Simulation summary

elementary step CH3CH2OH* → CH3CHOH* + H* on the Ru(0001) surface precovered by 3.1 Me-amd nm⁻², 1.59 nm² cell, Me-amd: N,N'-dimethylacetamidinate | RPBE//rev-vdW-DF2 (remark: the reactant is unbound in this method, so this means little) | energy barrier for the surface reaction from the adsorbed initial state 1.65 eV
reaction 1/2 [Cu(iPr-amd)]2(g) + 1/2 [Al(N(CH3)2)3]2(g) → Cu(s) + Al(N(CH3)2)2(iPr-amd)(g) + CH3NCH2(g) + 1/2 H2(g), iPr-amd: N,N'-diisopropylacetamidinate | r²SCAN+rVV10//rev-vdW-DF2 (remark: this method missed its lab check, putting depositions too far uphill) | ΔE_elec of reaction 0.54 eV | free energy of reaction, ΔGr, at 200 °C and a partial pressure of 1 bar for each gas -0.99 eV | free energy of reaction, ΔGr, at 300 °C and a partial pressure of 1 bar for each gas -1.26 eV | free energy of reaction, ΔGr, at 400 °C and a partial pressure of 1 bar for each gas -1.54 eV
alpha-Al2O3 in R-3c, N on O's site next to interstitial Cu, charge +2, spin 1, about C1 symmetry, nucleus: O with 4 Al at 1.90 to 2.09 Å and 1 Cu at 1.94 Å, 1.94 Å from the atom with the most spin, mean of 2 alike | r²SCAN on HSE06 geometries | integrated spin magnetization in the atom's Voronoi volume 0.142 electrons
atomic N adsorbed on bare tetragonal SrTiO3(001), TiO2-ended, coverage 0.83 per nm² | HSE06-D3//r²SCAN+rVV10 (remark: not checked against measurements; the real surface's reconstruction is left out; a bond of the surface opens) | adsorption energy (negative if bound) -2.57 eV | energy of adsorption from half an isolated N2 molecule 2.34 eV